Calculated properties

When La3CoSn (Pm-3m) is calculated with r²SCAN, the shear modulus G is 25.0 GPa, the E-modulus is 64.7 GPa, the Poisson's ratio σ is 0.29, the density ρ is 6.69 g/cc, the B is 52.5 GPa and the universal elastic anisotropy (A_U) is 0.85.

We ran r²SCAN+rVV10 shifted to the HSE06 gap on C2H8AuBrN4S2 (C2/c) and found that its index of refraction at 31° to the a-axis for a wavelength of 589 nm is 1.81, its refractive index for 589 nm light polarised parallel to the b-axis is 2.08 and its 589 nm refractive index for polarization 39° off the c-axis is 2.13.

When La4Bi2PN2 (C2/m) is calculated with r²SCAN+rVV10, the mean Bader atomic volume of lanthanum is 24.7 Å³, the mean Bader atomic volume of bismuth is 51.3 Å³, the mean Bader atomic volume of phosphorus is 33.1 Å³ and the mean Bader atomic volume of nitrogen is 16.8 Å³.

When Rb3AuH4 (Pmmn) is calculated with r²SCAN, the electron effective mass is 0.47 m_e.

We ran r²SCAN on SrZn(CN2)2 (Cmcm) and found that its compression modulus is 73 GPa.

We ran r²SCAN on Pt5Ge (C2/m) and found that its volume-normalized absorption cross section of a small nanosphere in water (400–700 nm) is 14 μm²/μm³ and its volume-normalized absorption cross section of a small nanosphere in water (700–1350 nm) is 3.2 μm²/μm³.

We ran r²SCAN+rVV10 on TeSe3O (P1) and found that its band-gap shift per unit pressure is -220 meV/GPa, its calculated volume deformation potential of the band gap a_V is 2.42 eV, its calculated logarithmic volume derivative of the minimum direct bandgap is 2.69 eV and its B is 11.0 GPa.

When TiZnSn (Amm2) is calculated with r²SCAN, the reflectance (λ = 450 nm) is 45 %, the reflectance (λ = 550 nm) is 52 %, the reflectance (λ = 633 nm) is 54 % and the reflectance (λ = 650 nm) is 53 %.

We ran r²SCAN on Sc8Ge3PSe4 (R-3m) and found that its reflectance (λ = 450 nm) is 36 %, its reflectance (λ = 550 nm) is 40 %, its reflectance (λ = 633 nm) is 44 % and its reflectance (λ = 650 nm) is 44 %.

We ran r²SCAN on Ti4GaSnC2 (P-6m2) and found that its Re(ε) at 633 nm is 3.3 and its ε_2 at 633 nm is 20.

When Cs2PdF5 (P4/mmm) is calculated with r²SCAN, the calculated E_g^dir is 1.21 eV.

We ran r²SCAN on V3Ru2Rh (P4/mmm) and found that its minimum vanadium–ruthenium bond distance d_min is 2.59 angstrom and its minimum vanadium–rhodium bond distance d_min is 2.63 angstrom.

We ran r²SCAN+rVV10 on Cs3Tl2AgBr9 (P-3m1) and found that its minimum silver–bromine bond distance d_min is 2.74 angstrom, its minimum thallium–bromine bond distance d_min is 2.79 angstrom and its minimum cesium–bromine bond distance d_min is 3.93 angstrom.

We ran r²SCAN on V3Rh4Pd (Pmma) and found that its average Bader charge of V is 1.11 e, its average Bader charge of Rh is -0.72 e and its average Bader charge of Pd is -0.42 e.

When Sr8Pt2Au (C2/m) is calculated with r²SCAN, the number of 5d electrons per platinum atom in filled states is 9.6, the DOS-weighted average of E − E_F over occupied Pt 5d states is -2.93 eV, the number of 5d electrons per gold atom in filled states is 9.9 and the DOS-weighted average of E − E_F over occupied Au 5d states is -5.06 eV.

We ran r²SCAN on Mg5Ni2Ga12 (Cmmm) and found that its L* (CIELAB colour) is 88, its color coordinate a* is 0.00, its CIELAB b* is 1 and its CIELAB chroma C* is 1.

We ran r²SCAN on Pd4CuAu3 (I4/mmm) and found that its reflectance (λ = 450 nm) is 52 %, its reflectance (λ = 550 nm) is 58 %, its reflectance (λ = 633 nm) is 63 % and its reflectance (λ = 650 nm) is 63 %.

When Y2ZnGa8 (P4/mmm) is calculated with r²SCAN, the L* (CIELAB colour) is 89, the color coordinate a* is -1, the CIELAB b* is 2 and the CIELAB chroma C* is 2.

When Na3LaBi2S6 (C2/m) is calculated with r²SCAN, the shear modulus G is 26.2 GPa, the E-modulus is 65.4 GPa, the Poisson's ratio σ is 0.25, the density ρ is 4.63 g/cc, the B is 42.1 GPa and the universal elastic anisotropy (A_U) is 0.35.

When NbPt9Al2 (P4/mmm) is calculated with r²SCAN, the imaginary part of the interband dielectric function at 3 eV is 21 and the imaginary part of the interband dielectric function at 5 eV is 6.7.

We ran r²SCAN on V2NiGe (P4/mmm) and found that its average Bader charge of V is 0.74 e, its average Bader charge of Ni is -0.73 e and its average Bader charge of Ge is -0.75 e.

We ran r²SCAN shifted to the HSE06 gap on BiRuTe (P21/c) and found that its calculated energy difference ΔE (absorption onset minus band gap) is 0.24 eV, its direct absorption onset at α = 10 μm⁻¹ is 1.30 eV, its absorption coefficient at 589 nm from direct transitions is 36 per μm and its limiting efficiency of a 0.5-micrometre-thick solar cell based on the direct absorption spectrum is 22.3 %.

When Nb8Al (Fmmm) is calculated with r²SCAN, the Re(ε) at 633 nm is -12 and the ε_2 at 633 nm is 22.

We ran r²SCAN on La2PdPt (R-3m) and found that its Re(ε) at 633 nm is -19 and its ε_2 at 633 nm is 14.